DFT results

According to DFT-PBEsol, B1 Fe2 (space group I4/mcm) has an a-axis length of 4.983 angstrom and a unit-cell parameter c of 4.156 angstrom. As measured, it has a = 5.11, c = 4.249 Å (CuAl2 type). According to DFT-PBEsol, Mg2 Pb6 S1 Se2 Te5 (space group P1) has an E_f of -0.54 eV/atom. According to hybrid DFT (HSE06), a film with its surfaces parallel to the (110) planes of Cu1 Sc2 Y1 (approximately 8 Å thick, indexed in the ordered unit cell, with Hf on the outermost Sc sites) has a near-Fermi-level density of states (DOS, window half-width ≈ 0.2 eV) of 0.440 states/eV per atom, a spin polarisation in the vicinity of the Fermi level of -40.57 % and a largest local magnetic moment (spin contribution) of 0.366 Bohr magnetons. According to DFT-PBEsol, Co1 P1 Te1 (space group P213) (remark: doubtful) has a mean clamped-ion dielectric constant of 30.28 and a directionally averaged long-wavelength refractive index of 5.503. At the DFT (r2SCAN) level, a neutral Ti vacancy (V(Ti)) (15-fold site) in Pt3 Ti5 (space group P63/mcm) (32 atoms/cell) shows a near-Fermi-level density of states (DOS, window half-width ≈ 0.4 eV) of 1.027 states/eV per atom. At the DFT (r2SCAN) level, a neutral Hg vacancy (V(Hg)) (site 1 of 3) in Cd1 Hg3 S6 Zn2 (space group Cm) (36 atoms/cell) shows a theoretical largest energy gap near the Fermi level of 0.808 eV and a theoretical energy gap between occupied and unoccupied states of 0.000 eV. According to AM05, In1 N2 Sc3 (space group P63/mmc) (remark: doubtful: it includes the strain energy of another functional's geometry) has an E_f of -1.65 eV/atom. At the r²SCAN+D3(BJ) level, the (100) surface of BaAuIn3 (space group I4mm) (9.5 Å film) shows an electron work function of 3.49 eV.